Simulation summary

- hexagonal La2MoN2O2 (space group P-6m2, no. 187), P = 2.5 GPa: r²SCAN mean density of states in a window of roughly ±0.2 eV centred on E_F 0.131 states/eV per atom, largest single-site spin moment (m_max) 0.747 μB